When W₃Co₈Al (space group R3m) is calculated with PBEsol (remark: doubtful: it includes the strain energy of another functional's geometry), the formation energy is -0.05 eV per atom.
We ran MACE-MPA-0 (machine-learned potential) on Na₆CTe (space group P6̄m2) and found that its formation energy is 0.15 eV per atom.
We ran MACE-MPA-0 (machine-learned potential) on InBiSeTe₂ (space group R3m) (remark: doubtful: it includes the strain energy of another functional's geometry) and found that its formation energy is -0.33 eV per atom.
We ran PBE on ScPb₂BiO₆ (space group Fm3̄m) and found that its formation energy is -1.55 eV per atom.
We ran optB88-vdW on CdGe₂Cl₆ (space group P3̄m1) and found that its formation energy is -1.14 eV per atom.
When titanium sesquioxide (space group R3̄m) is calculated with LDA (remark: doubtful: it relaxed to a cell whose proportions differ from the given one's by over 8%), the formation energy is -2.64 eV per atom. In the lab, Ti2O3 (R-3c) shows a formation enthalpy of -3.1525 eV/atom (298 K).
When ZnHfO₃ (space group Cm) is calculated with SevenNet-l3i5 (machine-learned potential), the formation energy is -2.51 eV per atom.
When Ni₆GeSi₂ (space group P6̄2m) is calculated with SevenNet-0 (machine-learned potential), the formation energy is -0.45 eV per atom.
When CaPbH₄ (space group P6̄m2) is calculated with PBE+D3(BJ), the formation energy is -0.05 eV per atom.
We ran r²SCAN on CdMnSeTe (space group Cm) and found that its formation energy is -0.69 eV per atom.
When Sr₂Pd₂Zn (space group C2/c) is calculated with PBEsol, the formation energy is -0.57 eV per atom.
When a freestanding sheet of SnZrS₄ is calculated with SCAN (remark: doubtful: it includes the strain energy of another functional's geometry), the formation energy is -1.08 eV per atom.
When Li2ZnTiO4 (space group P-6m2) is calculated with PBE, the formation energy is -2.20 eV per atom.
When TmNi₃Al₄O₁₂ (space group Im3̄) is calculated with PBE+U, the formation energy is -2.56 eV per atom.
When Si₂CGe (space group R3m) is calculated with PBEsol, the formation energy is 0.30 eV per atom.
When WHfS₂Se₂ (space group Pm) is calculated with PET-OMat-S (machine-learned potential) (remark: doubtful: it includes the strain energy of another functional's geometry), the formation energy is -0.87 eV per atom.